DFT results

| crystal | symmetry | system | method | remark | result | experiment |
|---|---|---|---|---|---|---|
| Ba<sub>2</sub>Sr<sub>3</sub>Ga<sub>5</sub>Sn | P-6m2 | In<sub>Sn</sub> defect, 1 in every 4 substituted | MACE-MPA-0 (machine-learned potential) | - | ΔE<sub>sub</sub> 0.90 eV | - |
| Au<sub>2</sub>Ag<sub>2</sub>SnBi | I4mm | neutral V<sub>Bi</sub> defect, 30-atom supercell | DFT-r2SCAN | - | mean outward relaxation of the nearest neighbours around the defect -0.040 Å; largest host-atom relaxation distance 0.132 Å | - |
| ordered Ba<sub>0.5</sub>Ca<sub>0.5</sub>NiSi | P4mm | - | DFT-r2SCAN | - | unit-cell parameter a 3.982 Å; length of lattice vector c 8.806 Å | - |
| antimony sulfoiodide | C2/m | Se<sub>I</sub> defect, 1 in every 12 substituted | OFR2 | - | theoretical largest spacing between adjacent energy levels near the Fermi level 1.427 eV; theoretical energy separation between the highest filled and lowest empty states 0.000 eV | undoped SbSI (phase not stated): optical gap = 1.88 eV (single crystal, light polarized parallel to spontaneous polarization, optical absorption) |
| VRh<sub>2</sub>Ga | I4/mmm | (100) surface plane, 7.8 Å thick | HISS | - | theoretical bandgap energy 0.00 eV | - |
| CaZnHf2N4 | Cmcm | Li substituting for Zn, 1 in 4 | DFT-PBEsol | - | ΔE<sub>sub</sub> -0.26 eV | - |
| Pt<sub>2</sub>AgGe | C2/m | - | PET-OMAD-S (machine-learned potential) | - | cell volume per atom 15.6 Å3/atom | - |
| In<sub>6</sub>P<sub>4</sub>AsSb | P3m1 | Si<sub>As</sub> defect, 1 in every 4 substituted | DFT (LDA) | doubtful: the moment doesn't fit the electron count, so bands are partly filled on this k-mesh | theoretical energy separation between the highest filled and lowest empty states 0.000 eV | - |
| Ag<sub>7</sub>In | Fm-3m | Cd<sub>In</sub> defect, 1 in every 4 substituted | PET-OMAD-S (machine-learned potential) | - | ΔE<sub>sub</sub> -0.02 eV | - |
| delafossite YCuO<sub>2</sub> | R-3m | P<sub>Cu</sub> defect, 1 in every 13 substituted | r²SCAN+rVV10 | - | total magnetization of the cell 2 μ_B; max. atomic spin moment m<sub>s</sub> 0.478 μ_B | - |
| SrNi<sub>2</sub>Ge | R-3m | (11-20) surface plane, 4.1 Å thick | DFT-HSE06 | doubtful: it includes the strain energy of another functional's geometry | γ<sub>surf</sub> 1.12 J/m2 | - |
| arsenic dioxide | - | Br<sub>O</sub> defect (site 1 of 3) in a sheet, 1 in every 16 substituted | DFT-PBEsol | - | theoretical largest spacing between adjacent energy levels near the Fermi level 2.002 eV; theoretical energy separation between the highest filled and lowest empty states 0.402 eV | - |
| MnAg<sub>4</sub>Au<sub>4</sub>Cu<sub>2</sub> | Cm | - | vdW-DF2 | doubtful: it includes the strain energy of another functional's geometry | formation energy 0.18 eV/atom | - |
| Ta<sub>3</sub>W<sub>2</sub>Mo | P4/mmm | - | PBEsol+DMFT | - | maximum dynamically screened moment of a d shell in the paramagnetic state 0.070 μ_B; maximum short-time (τ = 0) d-shell moment 1.727 μ_B; quasiparticle mass enhancement factor m*/m<sub>b</sub> 1.020 | - |
| K<sub>2</sub>CuIrH<sub>6</sub> | P-3m1 | (11-20) surface plane, 5.6 Å thick | DFT-PBEsol | - | γ<sub>surf</sub> 0.31 J/m2 | - |
| Hf<sub>2</sub>SnS<sub>5</sub>Se | Cm | - | DFT (LDA) | - | effective mass of electrons 0.53 m0 | - |
| Pt<sub>4</sub>NiPd<sub>3</sub>Ge<sub>4</sub> | I-42m | - | PET-OMat-S (machine-learned potential) | - | cell volume per atom 15.4 Å3/atom | - |
| alpha2-trititanium aluminide | - | Sb<sub>Ti</sub> defect, 1 in every 18 substituted | vdW-DF-cx | doubtful: it includes the strain energy of another functional's geometry | ΔE<sub>sub</sub> -0.08 eV | - |
| NbMo<sub>2</sub>WIr<sub>8</sub>Al<sub>4</sub> | I4/mmm | - | PET-MAD-S 1.6 (machine-learned potential) | - | Hill-averaged shear modulus G<sub>H</sub> 139.8 GPa; VRH Young's modulus 345.9 GPa; maximum phonon frequency at Γ (simulation cell) 410.9 cm⁻¹; MoWIr<sub>4</sub>Al<sub>2</sub>–NbMoIr<sub>4</sub>Al<sub>2</sub> mixing energy (P4/mmm endmembers as reference) -1.402 meV/atom; ν<sub>H</sub> 0.237; longitudinal sound velocity v<sub>l</sub> (polycrystalline) 5.145 km/s | - |
| Pd6Cu2Ge | C2/m | Ga substituting for Ge, 1 in 4 | DFT-r2SCAN | - | ΔE<sub>sub</sub> -0.49 eV | - |
| MoAl12 | Im-3 | Ni substituting for Al, 2.08% Ni | DFT-HSE06 | - | DOS within ~0.4 eV of E<sub>F</sub> 0.330 states/eV per atom | - |
| Ag<sub>4</sub>Cu<sub>3</sub>Pd<sub>3</sub> | Cmmm | - | DFT-r2SCAN | - | theoretical density 10.48 g/cc; mean nearest-neighbor separation 2.693 Å; unit-cell parameter a 3.993 Å; unit-cell parameter b 19.70 Å; length of lattice vector c 3.792 Å; average nearest-neighbor distance around Cu (CN = 12) 2.751 Å | - |
| YIrPtSi<sub>2</sub> | P4/nmm | neutral V<sub>Si</sub> defect (5-fold site), pure-element reservoirs, 40-atom supercell | DFT-r2SCAN | - | E<sub>f</sub> 3.99 eV | - |
| GeSbTe<sub>3</sub> | R3m | sheet, 3 layers thick | r²SCAN+rVV10 | doubtful | work function Φ 4.96 eV | - |
| In3Al4P6As | Cm | neutral In vacancy (site 3 of 3), 42-atom cell | DFT-HSE06 | doubtful: the moment doesn't fit the electron count, so bands are partly filled on this k-mesh | theoretical largest spacing between adjacent energy levels near the Fermi level 1.079 eV; theoretical energy separation between the highest filled and lowest empty states 0.000 eV; total magnetization of the cell 2 μ_B; max. atomic spin moment m<sub>s</sub> 0.467 μ_B | - |
| Pd<sub>3</sub>PtCd<sub>2</sub> | P4/mmm | - | DFT-r2SCAN | - | elastic modulus C<sub>33</sub> 189.3 GPa; elastic modulus C<sub>44</sub> 81.46 GPa; ν<sub>H</sub> 0.356; longitudinal sound velocity v<sub>l</sub> (polycrystalline) 4.167 km/s; S-wave velocity of the polycrystalline material 1.971 km/s; Θ<sub>D</sub> (elastic) 260.8 K | - |
| Ba2Sr8Mg | C2/m | - | DFT-PBEsol | - | cell volume per atom 49.5 Å3/atom | - |
| Sb2SSeTe | P1 | - | HSEsol | - | theoretical largest spacing between adjacent energy levels near the Fermi level 0.384 eV; theoretical energy separation between the highest filled and lowest empty states 0.384 eV | - |
| Sr<sub>5</sub>Pb<sub>3</sub>F | Fmmm | P<sub>F</sub> defect, 1 in every 4 substituted | vdW-DF3-opt1 | doubtful: a label or description may not fit the structure that was computed | DOS within ~0.4 eV of E<sub>F</sub> 0.562 states/eV per atom | - |
| TaTi<sub>3</sub>Mo<sub>2</sub> | P4/mmm | - | r²SCAN+SOC | - | cell volume per atom 16.6 Å3/atom | - |
| TaTiV<sub>3</sub>Cu | R3m | - | DFT-r2SCAN | - | cell volume per atom 14.4 Å3/atom | - |
| ordered CuIn<sub>0.5</sub>Al<sub>0.5</sub>S<sub>2</sub> | I-42m | - | DFT-PBEsol | - | theoretical smallest direct gap 0.532 eV | - |